Simulation summary

| formula | space group | functional | calculated direct band gap [eV] |
|---|---|---|---|
| MgSO₄ | Cmcm | PBE0@PBE | 8.776 |
| SnCdO₂ | Aem2 | HSE06@PBE | 2.375 |